DFT results

crystal & symmetry & functional & bulk modulus K [GPa] \\
\hline
Ba2Zr7O16 & R-3 & r2SCAN+rVV10 & 191 \\
TlSe-type thallium indium disulfide & I4/mcm & r²SCAN & 28 \\
TcCoGe4 & I4/mcm & r²SCAN & 156 \\
Ti2MoPb & Fm-3m & r²SCAN & 150 \\